Calculated properties

With r2SCAN+SOC, we obtain for ZrNb₃Ta₂Au₄ in #38 (remark: doubtful: it includes the strain energy of another functional's geometry) an E_form of -0.3 eV per atom.
Calculations on Hf₃Zr₂S₂Se₈ in #8 with r2SCAN+rVV10 yield an E_form of -1.6 eV per atom.